Computed values

According to DFT (PBEsol), the neutral tellurium self-interstitial (Te<sub>i</sub>) in Sn<sub>2</sub>Hf<sub>2</sub>S<sub>7</sub>Te [Cm, no. 8] (24-atom cell, from the pure elements) has a formation energy of 0.85 eV.
According to rev-vdW-DF2, a sheet of CdI2-type GeI2 [P-3m1] (4 layers) has a ⟨d<sub>NN</sub>⟩ of 3.017 Å, a distance between the outermost atomic planes of 24.24 Å and an average layer spacing d<sub>avg</sub> of 6.905 Å.
According to DFT (PBE), the (11-20) surface of w-BN [P63mc] (11.5 Å film) has a ⟨d<sub>NN</sub>⟩ of 1.523 Å, a z<sub>max</sub> − z<sub>min</sub> of the slab's atomic positions of 10.14 Å and a separation of the closest pair of atoms of 1.417 Å.
At the r2SCAN meta-GGA level, the (100) surface of AgInBi [Imm2] (4.8 Å film) (remark: doubtful: it includes the strain energy of another functional's geometry) shows a surface energy γ of 0.40 J m-2.
According to HSE06 hybrid DFT, the (100) surface plane of SnGeO<sub>4</sub> [P-42<sub>1</sub>m, no. 113] (4.7 Å film) has a calculated bandgap energy of 4.14 eV.
At the DFT (PBE) level, Ta3CN2 [Amm2] shows a ΔH<sub>f</sub> of -0.90 eV atom⁻¹.
According to DFT (PBE), the (10-10) surface of ZrTi2N3 [P-3m1] (10.6 Å film) has a vacuum work function of 3.98 eV.
At the AM05 level, the (11-20) surface plane of LaRbO<sub>2</sub> [R-3m, no. 166] (5.6 Å film) shows a surface energy γ of 0.96 J m-2.
According to DFT (PBE), NiPt<sub>2</sub>Fe [P4/mmm, no. 123] has a lattice parameter along the a axis of 2.717 Å, a c-axis lattice parameter of 7.418 Å, a volumetric mass density of 15.30 g/cm³, a ⟨d<sub>NN</sub>⟩ of 2.669 Å and a separation of the closest pair of atoms of 2.667 Å. Experimentally, NiPt2Fe (P4/mmm) has a = 3.871, c = 3.635 Å (ferronickelplatinum) and a density of 15.39 g/cm³ (ferronickelplatinum).
According to revTPSS, the (010) surface plane of scandium tantalate (ScTaO<sub>4</sub>) [P-1, no. 2] (15.3 Å film) has an ionization potential (IP) of 3.49 eV.
According to HSE06 hybrid DFT, Sc3AlN4 [I4/mmm] has a calculated largest spacing between adjacent energy levels near the Fermi level of 1.455 eV and a calculated E<sub>gap</sub> (HOMO-LUMO) of 1.455 eV.
At the HSE06 hybrid DFT level, a sheet of SnGeTe2 shows a calculated bandgap energy of 1.08 eV.
At the DFT (PBE) level, the (110) surface of α-Sn [Fd-3m] (11.8 Å film, hydrogen-capped) shows a surface energy referenced to the bulk and molecular H<sub>2</sub> of 0.472 J m-2.
At the DFT-LDA level, Ta<sub>4</sub>Sn<sub>3</sub>CaO<sub>14</sub> [R-3m, no. 166] (remark: doubtful: it includes the strain energy of another functional's geometry) shows a ΔH<sub>f</sub> of -2.75 eV atom⁻¹.
According to DFT (PBE), the (110) surface of WGeSi [I4mm] (11.5 Å film) has a ⟨d<sub>NN</sub>⟩ of 2.568 Å, a z<sub>max</sub> − z<sub>min</sub> of the slab's atomic positions of 9.707 Å and a separation of the closest pair of atoms of 2.497 Å.
At the AM05 level, N substituting for C (site 2 of 3) in 6H-SiC [P63mc] (4.17% N) (remark: doubtful) shows a total magnetization of the cell of 0.266 Bohr magnetons and a maximum site-projected spin moment of 0.029 Bohr magnetons.
According to DFT (PBE), NiCoSi<sub>4</sub> [R-3m, no. 166] has an electronic DOS in a window of about ±0.4 eV centered on the Fermi energy of 0.187 states/eV per atom.
At the PBE+D3(BJ) level, a neutral vacancy on the sulfur sublattice (V<sub>S</sub>) (site 5 of 5) in MoW<sub>3</sub>S<sub>5</sub>Se<sub>3</sub> [Cm, no. 8] (24-atom cell) shows a mean outward displacement of first-shell atoms from the defect site of -0.035 Å and a maximum atomic displacement in the host lattice of 0.055 Å.
According to PET-OMat-S (machine-learned potential), Se substituting for Te (3-fold site) in Al2Bi2Te3 [R-3m] (1 in 12) has an energy of substitution of -0.53 eV.
At the MACE-MPA-0 (machine-learned potential) level, a neutral interstitial hydrogen atom (H<sub>i</sub>) in Al<sub>3</sub>Ag<sub>2</sub>Ni [P4/mmm, no. 123] (24-atom cell, from the pure elements) shows a formation energy of 0.83 eV.
According to DFT (PBEsol), HZO (HfZrO<sub>4</sub>) [Pc, no. 7] has a lattice parameter along the a axis of 5.048 Å, a b-axis lattice constant of 5.026 Å, a c-axis lattice parameter of 5.231 Å, a volumetric mass density of 8.351 g/cm³, a ⟨d<sub>NN</sub>⟩ of 2.060 Å and a lattice angle β of the conventional cell of 90.19 deg.
According to PBEsol+U, the (110) surface of CaCrO4 [I41/amd] (10.4 Å film) (remark: doubtful: it includes the strain energy of another functional's geometry) has a surface energy γ of 0.47 J m-2.
At the DFT-LDA level, scandium on the calcium site (Sc<sub>Ca</sub>) in HgCaGeSb<sub>2</sub> [P-6m2, no. 187] (1 in 6) (remark: doubtful: it includes the strain energy of another functional's geometry) shows an energy of substitution of 0.10 eV.
At the DFT (PBE) level, the (11-20) surface of AuCuI2 [P3m1] (6.7 Å film) shows an E<sub>vac</sub> − E<sub>CBM</sub> of 3.52 eV.